{"formula": "bare Cu(100)", "case": "reaction HfCl4 → HfCl3* + Cl* at a full inhibitor layer of (dimethylamino)trimethylsilane (bound by SiMe3(NMe2) → SiC5H14N* + ½ H2; 2.0 per nm²), less one molecule per cell,, 1.01 nm² cell, gas at 10 Pa", "xc": "transition-state theory on rev-vdW-DF2//r2SCAN+rVV10", "remark": "not checked against measurements; with estimated vibrations", "k_B T² d ln k/dT for the reaction from the adsorbed state at 250 °C [eV]": 0.34, "log10 k_fwd (k_fwd in s⁻¹, adsorbed reactant) at 250 °C": 9.9, "log10(k_−1/s⁻¹) for the reverse step at 250 °C": 12.1, "log10 of the forward rate per site in s⁻¹ at 250 °C, ignoring the reverse reaction": 4.1}
{"formula": "Nb⁺ production in the gas phase through e⁻ + NbBr → Nb⁺ + Br + 2e⁻", "xc": "B2GP-PLYP-D3(BJ)//ωB97X-D3(BJ)", "remark": "not checked against measurements; includes a large, rough spin-orbit shift; an atom's spin-orbit lowering may be too small", "thermodynamic threshold (T = 0 K) [eV]": 10.67}
{"formula": "Cl2 adsorption complex on OH-covered amorphous Al2O3, with 7.2 OH groups/nm²", "case": "coverage 0.90 per nm², intact", "xc": "ωB97M-V//r2SCAN+rVV10", "remark": "not checked against measurements; one small patch, and a learned potential made the glass; the surface is metastable, as it has a lower form", "adsorption energy (negative if bound) [eV]": -0.43}
{"formula": "polar orthorhombic (Pca21) ZrO2 with Gd on 6.25% of the cation sites and compensating vacancies on 1.56% of the O sites", "case": "(111) film at 0% biaxial strain, one quasi-random Zr30Gd2O63 cell", "xc": "r2SCAN+rVV10", "ECN of Gd": 6.9, "mean Gd bond length [Å]": 2.325, "ECN of Zr": 6.6, "mean Zr bond length [Å]": 2.144, "ECN of O": 3.4, "mean O bond length [Å]": 2.149}
{"formula": "H2/Ru(0001) with 1.3 EtCp nm⁻² preadsorbed", "case": "1.59 nm² cell", "xc": "rev-vdW-DF2", "remark": "this method missed its lab check on clean surfaces; an adsorbed state may be short-lived", "adsorption energy E_ads (negative = bound) [eV]": -0.49}
{"formula": "(2×1) dimer reconstruction of silicon (100) bearing one chemisorbed hydrogen atom on each dimer atom", "case": "reaction Si-H* + Si2H6 → Si-SiH3* + SiH4 (ligand exchange on a hydrogen-ended surface), 1.18 nm² cell", "xc": "transition-state theory on HSE06-D3(BJ)//r2SCAN+rVV10 with a CCSD(T) cluster correction", "remark": "not checked against measurements", "base-10 log of the elementary-step rate constant, in s⁻¹, from the adsorbed initial state at 300 °C": -10.2, "base-10 log of the elementary-step rate constant, in s⁻¹, from the adsorbed initial state at 400 °C": -6.8}
{"formula": "the gas-phase dissociative ionization e⁻ + Si(CF3)F → Si(CF3)⁺ (rearranged) + F + 2 e⁻", "xc": "ωB97M-V//ωB97X-D3(BJ)", "remark": "not checked against measurements", "thermodynamic threshold (T = 0 K) [eV]": 12.70}
{"formula": "AlH2I adsorbed on the Al-terminated RuAl(100) surface", "xc": "rev-vdW-DF2", "remark": "this method missed its lab check on binding energies", "Gibbs adsorption energy within the harmonic approximation at 200 °C and 10 Pa [eV]": -1.21, "Gibbs adsorption energy within the harmonic approximation at 300 °C and 10 Pa [eV]": -0.93, "Gibbs adsorption energy within the harmonic approximation at 400 °C and 10 Pa [eV]": -0.66}
{"formula": "quartz (SiO2)", "sg": "P3221", "case": "P_i", "xc": "HSE06", "remark": "a lower state may be missing; the host's gap may be too narrow; this method missed its lab check", "(2+/3+) CTL above the VBM [eV]": 1.84, "(2+/3+) CTL below the CBM [eV]": 5.98, "(+/2+) CTL above the VBM [eV]": 2.78, "(+/2+) CTL below the CBM [eV]": 5.04, "(0/+) CTL above the VBM [eV]": 3.50, "(0/+) CTL below the CBM [eV]": 4.32}
{"formula": "4H-SiC(0001), with one H on each top Si atom, after adsorbing 6.1 HF per nm²", "case": "0.98 nm² cell", "xc": "r2SCAN+rVV10", "remark": "a rebuilt layer, which a real surface needn't reach; from a provisional projection; on the hexagonally stacked one of this polytype's two terraces", "⟨ICOHP⟩ of F–Si bonds, added F bound to 1 Si [eV]": -8.99, "average F–Si ICOBI of added F atoms coordinated to 1 Si": 0.69}
{"formula": "reaction [BF3–F]⁻(aq) + H2O (B–F bond scission)", "case": "3 further explicit waters, in pure water, direct path with no adduct", "xc": "ωB97M-V/SMD//B3LYP-D4", "remark": "this method missed its lab check", "Gibbs energy change ΔG for forming the prereaction complex from the separated reactants at 25 °C [kJ mol⁻¹]": 18.3, "free energy of activation (ΔG‡) measured from the separate reactants for replacing the B-F bond with B-O at 25 °C [kJ mol⁻¹]": 132.5, "Gibbs free energy change from the separated reactants to the product complex at 25 °C [kJ mol⁻¹]": 41.0}
{"formula": "(2×1) phase of Cl-covered Si(001)", "case": "neutral Sn atom on Si's site, 2.36 nm² cell", "xc": "rev-vdW-DF2//r2SCAN+rVV10", "remark": "r2SCAN+rVV10 missed its lab check", "segregation energy from the ninth to the top atomic layer, negative if favourable [eV]": -0.12, "E(layer 2) − E(layer 9) [eV]": -0.12, "segregation energy from the ninth to the third atomic layer (between the dimer rows), negative if favourable [eV]": -0.21, "segregation energy from layer 9 to layer 3 (beneath a dimer row), negative if favorable [eV]": 0.03, "E_seg, 9th → 4th layer, between dimer rows (negative if favorable) [eV]": -0.18, "fourth-layer segregation energy under a dimer row, referenced to the ninth layer, negative if favourable [eV]": 0.12}
{"formula": "isolated Na atom on substrate-free 1T-TiS2 single layer with a cross-layer S vacancy pair on nearest-neighbour top and bottom sites", "xc": "RPBE on r2SCAN+rVV10 geometries", "remark": "the same calculation in r2SCAN+rVV10 missed its lab check; includes a lasting relaxation of the sheet; the empty opening is metastable", "adsorption energy at the most stable site, relative to the isolated atom (positive = bound) [eV]": 2.53, "energy of the transition state for crossing the sheet, with the free atom as zero [eV]": -0.56, "relative energy of the deepest site (zero: adatom on pristine sheet) [eV]": 0.06, "ΔE_TS for passing through the sheet (ref. adatom on pristine sheet) [eV]": 2.03}
{"formula": "entrance-channel complex for gas-phase formation of Mo(SiCl2F)F4 from MoF5 and SiCl2 by insertion", "case": "doublet", "xc": "ωB97X-D3(BJ)", "interatomic distance R(Mo-F) for the bond cleaved during the reaction [Å]": 2.14, "Mo–F Mayer BO (bond cleaved in the reaction)": 0.31, "d(Mo–Si) for the bond formed by the reaction [Å]": 3.28, "Mo-Si MBO (bond formed on reaction)": 0.04, "d(Si–F) for the bond formed by the reaction [Å]": 1.78, "Si-F MBO (bond formed on reaction)": 0.65}
{"formula": "gas-phase reaction Al(dmap)Cl2 → Al(CH3NCH2CH(CH3)O)Cl2 + CH3", "case": "dmap: 1-dimethylamino-2-propoxide", "xc": "rev-vdW-DF2//PBE0-D3(BJ)", "remark": "not checked against measurements", "reaction enthalpy Δ_rH at T = 298 K [kJ mol⁻¹]": 309.6}
{"formula": "amorphous indium gallium zinc oxide with an atomic ratio of In:Ga:Zn = 5:1:3", "case": "O atom (bonded to 2 Ga and 1 Zn at 1.79 to 1.94 Å), defect-free, quenched sample 4", "xc": "r2SCAN", "remark": "such values missed their lab check; a learned potential made the glass", "C_Q (e²qQ/h) of ¹⁷O [MHz]": 5.86, "EFG asymmetry parameter η": 0.14}